Calculated properties

When the neutral point defect V_C in C1 Ti1 (#225) (chemical potentials bounded by the elemental phases or spontaneous vacancy formation, competing compounds not considered) is calculated with PBEsol on r²SCAN geometries (remark: not checked against measurements), the Ti-rich formation energy is 0.00 eV and the C-rich formation energy is 0.67 eV.

We ran HISS on O vacancy in the vicinity of the a-InGaZnO4/a-SiO2 interface (mixed Ga/In/Zn coordination (1/1/1), 2.2 Å inside a-InGaZnO4 from interface 1, EF at the top of the a-InGaZnO4 valence band, μ set by molecular O2) (remark: one site in one model; not checked against measurements) and found that its E^f (q = +1) is 1.53 eV and its E^f (q = 0) is 3.87 eV.

We ran rev-vdW-DF2 on O adatom on Ru(0001) precovered with 5.9 C2H5 per nm² (1.02 nm² surface supercell) (remark: this method missed its lab check on clean surfaces) and found that its formation energy with H2O(g) and H2(g) as reference states is -0.48 eV and its E_ads − E_ads(clean surface), positive if weaker is 0.15 eV.

When Ta(C2H4)F4 adsorbed on Al-terminated Al3Ta(110) is calculated with optB88-vdW//rev-vdW-DF2 (remark: the same calculation in rev-vdW-DF2 missed its lab check; some starts fell apart, so it may be short-lived), the formation energy relative to Ta(s), CH4(g), HF(g) and H2(g) is -5.10 eV.